DFT results

[PBEsol on r2SCAN geometries] divanadium nitride (V2N) [P-31m], Sn interstitial (remark: not checked against measurements): solution energy of Sn relative to bulk Sn = 7.35 eV
[RPBE on r2SCAN geometries] NiSi2 [Fm-3m], Ir on Si's site (remark: not checked against measurements; may not be converged with the cell's size): heat of solution of iridium (references: bulk Ir and bulk Si) = -0.43 eV
[PBEsol on r2SCAN geometries] ScAl [Pm-3m], Mg substitutional on Sc, chemical potentials bounded by the elemental phases or spontaneous vacancy formation, competing compounds not considered (remark: not checked against measurements): solution energy of Mg under Sc-rich conditions, relative to bulk Mg = 0.89 eV, solution energy of Mg under Al-rich conditions, relative to bulk Mg = -0.05 eV
[r2SCAN+rVV10 on rescaled r2SCAN geometries] tantalum hemicarbide (Ta2C) [P-3m1], V_Ta–B complex, B adjacent to 1 C and 4 Ta, including the cost of creating the vacancy, alpha-rhombohedral boron as B source, elemental reservoir for the removed Ta (remark: not checked against measurements): E_sol (no ZPE) = 4.40 eV
[RPBE on r2SCAN geometries] osmium (Os) [P63/mmc], In on a lattice site (remark: not checked against measurements): solution energy of In relative to bulk In = 2.25 eV
[PBEsol on r2SCAN geometries] cobalt disilicide (CoSi2) [Fm-3m], Re substitutional on Co (remark: not checked against measurements): heat of solution of rhenium (references: bulk Re and bulk Co) = 2.61 eV
[PBEsol on r2SCAN geometries] TiTaN2 [I41/amd], Zn interstitial, ordered alloy (remark: not checked against measurements): solution energy of Zn relative to bulk Zn = 9.28 eV
[optB86b-vdW on r2SCAN geometries] molybdenum disilicide (MoSi2) [I4/mmm], Re substitutional on Mo (remark: not checked against measurements; may not be converged with the cell's size): heat of solution of rhenium (references: bulk Re and bulk Mo) = 0.36 eV